DFT results

Crystal	Symmetry	Theory	Result	expt.
BaNiH₃	Pm-3m, no. 221	r2SCAN	ρ_calc 5.87 g/cm3; energy above the convex hull of competing phases 98 meV atom⁻¹; cohesive energy Ec 3.10 eV per atom; electronic density of states at the Fermi level N(EF) 0.33 per eV per atom	-
PaPtP	P63/mmc	PBEsol	ρ_calc 13.66 g/cm3; electronic density of states at the Fermi level N(EF) 0.47 per eV per atom	-
NaPtGe₃	I4mm, no. 107	r2SCAN	ρ_calc 7.29 g/cm3; energy above the convex hull of competing phases 54 meV atom⁻¹; cohesive energy Ec 3.95 eV per atom; electronic density of states at the Fermi level N(EF) 0.37 per eV per atom	-
MgInBr₃	R-3, no. 148	optB86b-vdW	ρ_calc 3.96 g/cm3; energy above the convex hull of competing phases 59 meV atom⁻¹	-
TcP	P6₃/mmc, no. 194	r2SCAN	ρ_calc 7.62 g/cm3; energy above the convex hull of competing phases 181 meV atom⁻¹; cohesive energy Ec 5.27 eV per atom; electronic density of states at the Fermi level N(EF) 0.67 per eV per atom	-
KSeCN	P-1, no. 2	r2SCAN+rVV10	ρ_calc 2.49 g/cm3; energy above the convex hull of competing phases 172 meV atom⁻¹; cohesive energy Ec 4.43 eV per atom	KSeCN (P21/c): density 2.347 g/cm³
PtZnGe	P4/nmm	r2SCAN	ρ_calc 10.49 g/cm3; energy above the convex hull of competing phases 82 meV atom⁻¹; cohesive energy Ec 4.01 eV per atom; electronic density of states at the Fermi level N(EF) 0.44 per eV per atom	-
SrSnP2Se6	P21	r2SCAN+rVV10	ρ_calc 4.70 g/cm3; energy above the convex hull of competing phases 12 meV atom⁻¹; cohesive energy Ec 3.58 eV per atom	-
K₂SnSe₃	Pnma, no. 62	r2SCAN+rVV10	ρ_calc 3.84 g/cm3; cohesive energy Ec 3.26 eV per atom	K2SnSe3 (triclinic, P-1): density 3.53 g/cm³ (single crystal, calculated from X-ray cell)
CsBiF₆	R-3, no. 148	r2SCAN	ρ_calc 5.03 g/cm3	-
FeIr4	I4/mmm	r2SCAN	ρ_calc 19.84 g/cm3; energy above the convex hull of competing phases 47 meV atom⁻¹; cohesive energy Ec 6.68 eV per atom; electronic density of states at the Fermi level N(EF) 0.78 per eV per atom	-
Mg₃MoN₄	I-43m, no. 217	r2SCAN	ρ_calc 4.62 g/cm3; cohesive energy Ec 4.64 eV per atom	-
SbSCl	P4/nmm, no. 129	r2SCAN+D4	ρ_calc 3.89 g/cm3; energy above the convex hull of competing phases 127 meV atom⁻¹	-
Ba₂Au₂Te	R-3m, no. 166	r2SCAN+rVV10	ρ_calc 7.83 g/cm3; energy above the convex hull of competing phases 43 meV atom⁻¹; cohesive energy Ec 4.18 eV per atom; electronic density of states at the Fermi level N(EF) 0.27 per eV per atom	-
Mg₃Hg	Pm-3m, no. 221	r2SCAN	ρ_calc 5.47 g/cm3; cohesive energy Ec 1.54 eV per atom; electronic density of states at the Fermi level N(EF) 0.348 per eV per atom	-
Ag₄TeS₇	R3, no. 146	r2SCAN	ρ_calc 5.15 g/cm3; energy above the convex hull of competing phases 29 meV atom⁻¹; cohesive energy Ec 2.92 eV per atom; electronic density of states at the Fermi level N(EF) 0.48 per eV per atom	-